Zr8MnNi (C2/m, #12), +1.5% axial strain along [010] at fixed cross-section | r2SCAN | theoretical band-gap energy 0.00 eV